Relaxed structures from a DFT study of SiH4 adsorbed on Ru(0001) precovered with 11.8 F per nm²

They can include metastable forms and reference structures, such as a clean host or a free molecule. Learned potentials proposed many of the starting structures, and made any amorphous part.

A slab (F12H4Ru64Si), relaxed in rev-vdW-DF2 with the first 32 atoms held:
81
Lattice="10.8425 0 0 -5.4212 9.3898 0 0 0 25" pbc="T T F"
Ru 0 1.565 6
Ru 2.711 1.565 6
Ru 5.421 1.565 6
Ru 8.132 1.565 6
Ru -1.355 3.912 6
Ru 1.355 3.912 6
Ru 4.066 3.912 6
Ru 6.777 3.912 6
Ru -2.711 6.26 6
Ru 0 6.26 6
Ru 2.711 6.26 6
Ru 5.421 6.26 6
Ru -4.066 8.607 6
Ru -1.355 8.607 6
Ru 1.355 8.607 6
Ru 4.066 8.607 6
Ru 1.355 0.783 8.138
Ru 4.066 0.783 8.138
Ru 6.777 0.783 8.138
Ru 9.487 0.783 8.138
Ru 0 3.13 8.138
Ru 2.711 3.13 8.138
Ru 5.421 3.13 8.138
Ru 8.132 3.13 8.138
Ru -1.355 5.477 8.138
Ru 1.355 5.477 8.138
Ru 4.066 5.477 8.138
Ru 6.777 5.477 8.138
Ru -2.711 7.825 8.138
Ru 0 7.825 8.138
Ru 2.711 7.825 8.138
Ru 5.421 7.825 8.138
Ru 5.421 6.242 10.242
Ru -4.05 8.617 10.243
Ru 4.072 8.604 10.222
Ru 0.016 1.575 10.254
Ru 2.719 1.564 10.273
Ru 5.421 1.565 10.288
Ru 8.127 1.579 10.266
Ru -1.356 3.905 10.272
Ru 1.368 3.905 10.317
Ru 4.071 3.906 10.273
Ru 6.784 3.909 10.303
Ru 2.71 6.241 10.254
Ru -2.708 6.258 10.258
Ru 0.006 6.264 10.272
Ru -1.348 8.602 10.305
Ru 1.341 8.604 10.266
Ru 6.842 0.745 12.327
Ru 1.348 0.782 12.324
Ru 9.51 0.768 12.275
Ru 2.857 3.045 12.343
Ru -1.392 5.498 12.323
Ru 4.064 5.483 12.324
Ru 6.749 5.523 12.324
Ru -2.764 7.826 12.325
Ru 2.735 7.812 12.275
Ru 5.448 7.81 12.284
Ru 4.076 0.788 12.367
Ru -0.106 3.102 12.354
Ru 5.428 3.122 12.362
Ru 8.206 3.086 12.443
Ru 1.326 5.583 12.354
Ru 0.077 7.78 12.44
F 1.447 3.862 13.706
F 6.77 3.13 13.936
F -0.684 9 13.931
H 9.565 0.785 14.03
F 3.994 2.378 13.985
H 5.602 7.719 14.001
H 2.748 7.754 14.03
F -1.294 2.972 14.071
F 0.846 6.676 14.071
F 7.031 0.632 14.247
F 1.358 0.948 14.237
F 3.925 5.389 14.236
F -1.42 5.515 14.202
F 6.695 5.576 14.21
F -2.84 7.846 14.211
Si 4.153 8.557 14.222
H 4.197 8.532 15.705

A slab (F12H4Ru64Si), relaxed in rev-vdW-DF2 with the first 32 atoms held:
81
Lattice="10.8425 0 0 -5.4212 9.3898 0 0 0 25" pbc="T T F"
Ru 0 1.565 6
Ru 2.711 1.565 6
Ru 5.421 1.565 6
Ru 8.132 1.565 6
Ru -1.355 3.912 6
Ru 1.355 3.912 6
Ru 4.066 3.912 6
Ru 6.777 3.912 6
Ru -2.711 6.26 6
Ru 0 6.26 6
Ru 2.711 6.26 6
Ru 5.421 6.26 6
Ru -4.066 8.607 6
Ru -1.355 8.607 6
Ru 1.355 8.607 6
Ru 4.066 8.607 6
Ru 1.355 0.783 8.138
Ru 4.066 0.783 8.138
Ru 6.777 0.783 8.138
Ru 9.487 0.783 8.138
Ru 0 3.13 8.138
Ru 2.711 3.13 8.138
Ru 5.421 3.13 8.138
Ru 8.132 3.13 8.138
Ru -1.355 5.477 8.138
Ru 1.355 5.477 8.138
Ru 4.066 5.477 8.138
Ru 6.777 5.477 8.138
Ru -2.711 7.825 8.138
Ru 0 7.825 8.138
Ru 2.711 7.825 8.138
Ru 5.421 7.825 8.138
Ru 8.119 1.57 10.24
Ru 5.423 6.238 10.245
Ru -4.045 8.617 10.247
Ru 4.072 8.603 10.222
Ru 0.021 1.581 10.255
Ru 2.722 1.566 10.283
Ru 5.418 1.558 10.29
Ru -1.346 3.915 10.262
Ru 1.368 3.912 10.318
Ru 4.069 3.903 10.287
Ru 6.78 3.914 10.268
Ru 2.714 6.248 10.265
Ru -2.709 6.268 10.257
Ru 0.009 6.264 10.274
Ru -1.344 8.61 10.314
Ru 1.347 8.613 10.271
Ru 1.307 0.76 12.326
Ru 6.841 0.805 12.333
Ru 9.493 0.786 12.253
Ru 8.191 3.121 12.297
Ru 5.483 3.158 12.34
Ru -1.384 5.499 12.312
Ru 4.069 5.478 12.339
Ru 6.767 5.479 12.331
Ru -2.766 7.822 12.337
Ru 2.748 7.834 12.287
Ru 5.451 7.8 12.286
Ru 4.054 0.854 12.433
Ru 2.803 3.032 12.383
Ru -0.101 3.108 12.368
Ru 1.332 5.596 12.361
Ru 0.095 7.787 12.42
F 1.417 3.939 13.744
F -0.649 8.991 13.907
H 9.46 0.813 14.012
F -1.458 2.984 14.03
H 5.617 7.643 13.983
F 3.421 1.99 14.054
F 0.878 6.717 14.064
H 2.791 7.86 14.061
F 6.997 0.866 14.242
F 5.645 3.173 14.214
F 3.901 5.44 14.244
F -1.366 5.521 14.19
F 6.792 5.459 14.215
F -2.827 7.83 14.22
Si 4.228 8.604 14.228
F 1.122 0.801 14.251
H 4.322 8.593 15.708

A slab (F12H4Ru64Si), relaxed in rev-vdW-DF2 with the first 32 atoms held:
81
Lattice="10.8425 0 0 -5.4212 9.3898 0 0 0 25" pbc="T T F"
Ru 0 1.565 6
Ru 2.711 1.565 6
Ru 5.421 1.565 6
Ru 8.132 1.565 6
Ru -1.355 3.912 6
Ru 1.355 3.912 6
Ru 4.066 3.912 6
Ru 6.777 3.912 6
Ru -2.711 6.26 6
Ru 0 6.26 6
Ru 2.711 6.26 6
Ru 5.421 6.26 6
Ru -4.066 8.607 6
Ru -1.355 8.607 6
Ru 1.355 8.607 6
Ru 4.066 8.607 6
Ru 1.355 0.783 8.138
Ru 4.066 0.783 8.138
Ru 6.777 0.783 8.138
Ru 9.487 0.783 8.138
Ru 0 3.13 8.138
Ru 2.711 3.13 8.138
Ru 5.421 3.13 8.138
Ru 8.132 3.13 8.138
Ru -1.355 5.477 8.138
Ru 1.355 5.477 8.138
Ru 4.066 5.477 8.138
Ru 6.777 5.477 8.138
Ru -2.711 7.825 8.138
Ru 0 7.825 8.138
Ru 2.711 7.825 8.138
Ru 5.421 7.825 8.138
Ru 8.142 1.562 10.246
Ru -1.323 3.909 10.231
Ru 6.765 3.911 10.248
Ru -2.694 6.287 10.237
Ru 0.032 6.278 10.23
Ru 0.027 1.578 10.261
Ru 2.727 1.571 10.26
Ru 5.429 1.567 10.319
Ru 1.372 3.928 10.3
Ru 4.072 3.917 10.295
Ru 2.713 6.264 10.327
Ru 5.413 6.269 10.259
Ru -4.041 8.609 10.253
Ru -1.335 8.617 10.297
Ru 1.366 8.611 10.291
Ru 4.084 8.612 10.268
Ru 1.332 0.769 12.315
Ru 6.872 0.796 12.342
Ru 9.495 0.811 12.279
Ru -0.031 3.117 12.324
Ru 8.17 3.151 12.28
Ru -1.327 5.478 12.269
Ru 6.813 5.52 12.287
Ru -2.698 7.818 12.332
Ru 5.474 7.84 12.317
Ru 4.013 0.856 12.396
Ru 2.75 3.053 12.404
Ru 5.451 3.216 12.408
Ru 4.185 5.439 12.41
Ru 1.282 5.54 12.407
Ru 0.055 7.755 12.39
Ru 2.769 7.932 12.362
F 2.076 4.326 13.894
F 3.299 6.614 13.873
F -0.43 9.116 13.875
F 8.325 0.074 13.964
F 3.493 2.014 14.04
F 6.188 1.995 13.959
H 8.244 3.092 14.024
H -1.191 5.525 13.998
H 6.819 5.682 14.013
F 4.859 4.371 14.084
F 0.725 6.738 14.077
F 1.236 0.778 14.197
F -0.171 3.08 14.247
Si -2.642 4.75 14.202
F -2.628 7.77 14.245
F 5.457 7.867 14.21
H -2.65 4.762 15.685

A slab (F12H4Ru64Si), relaxed in rev-vdW-DF2 with the first 32 atoms held:
81
Lattice="10.8425 0 0 -5.4212 9.3898 0 0 0 25" pbc="T T F"
Ru 0 1.565 6
Ru 2.711 1.565 6
Ru 5.421 1.565 6
Ru 8.132 1.565 6
Ru -1.355 3.912 6
Ru 1.355 3.912 6
Ru 4.066 3.912 6
Ru 6.777 3.912 6
Ru -2.711 6.26 6
Ru 0 6.26 6
Ru 2.711 6.26 6
Ru 5.421 6.26 6
Ru -4.066 8.607 6
Ru -1.355 8.607 6
Ru 1.355 8.607 6
Ru 4.066 8.607 6
Ru 1.355 0.783 8.138
Ru 4.066 0.783 8.138
Ru 6.777 0.783 8.138
Ru 9.487 0.783 8.138
Ru 0 3.13 8.138
Ru 2.711 3.13 8.138
Ru 5.421 3.13 8.138
Ru 8.132 3.13 8.138
Ru -1.355 5.477 8.138
Ru 1.355 5.477 8.138
Ru 4.066 5.477 8.138
Ru 6.777 5.477 8.138
Ru -2.711 7.825 8.138
Ru 0 7.825 8.138
Ru 2.711 7.825 8.138
Ru 5.421 7.825 8.138
Ru 0.007 1.568 10.27
Ru 2.707 1.567 10.27
Ru 5.427 1.568 10.268
Ru 8.129 1.568 10.27
Ru -1.35 3.909 10.297
Ru 1.356 3.905 10.27
Ru 4.072 3.909 10.3
Ru 6.777 3.905 10.27
Ru -2.704 6.263 10.27
Ru -0.004 6.261 10.27
Ru 2.717 6.263 10.268
Ru 5.418 6.262 10.271
Ru -4.06 8.604 10.3
Ru -1.356 8.601 10.268
Ru 1.361 8.604 10.306
Ru 4.067 8.601 10.268
Ru 1.35 0.803 12.319
Ru 4.065 0.783 12.319
Ru 6.768 0.818 12.322
Ru 9.488 0.782 12.319
Ru 2.689 3.124 12.32
Ru 8.119 3.127 12.319
Ru -1.359 5.49 12.319
Ru 1.356 5.476 12.319
Ru 4.059 5.5 12.322
Ru 6.779 5.476 12.318
Ru -0.035 7.814 12.322
Ru 5.399 7.82 12.322
Ru 0.062 3.095 12.357
Ru 5.491 3.086 12.359
Ru -2.639 7.787 12.359
Ru 2.796 7.775 12.357
F 4.139 3.886 13.847
F -4.007 8.557 13.848
F 1.426 8.567 13.819
F 1.346 2.353 13.946
F -1.296 3.877 13.863
F -1.364 7.055 13.95
F 6.761 2.348 13.95
F 4.055 7.048 13.954
F 4.067 0.782 14.225
F 9.485 0.775 14.224
F 1.36 5.482 14.224
F 6.781 5.475 14.223
H 6.758 0.634 16.348
H 0.098 7.928 16.341
H 2.529 7.904 16.473
Si 1.295 8.633 16.882
H 1.213 8.676 18.369
